DFT results

| formula | system | theory | remark | result |
|---|---|---|---|---|
| amorphous In-Ga oxide (In:Ga = 1:1) | O atom (bonded to 3 Ga at 1.83 to 1.96 Å), defect-free, quenched sample 3 | LAK on r²SCAN geometries | such values missed their lab check; a learned potential made the glass | quadrupole coupling C_Q of ¹⁷O 5.57 MHz |
| *SiCl₂CH₃ → *SiClCH₃ + *Cl over Cu(111) | - | r²SCAN+rVV10//rev-vdW-DF2 | not checked against measurements | reaction energy (each species adsorbed separately) -0.11 eV |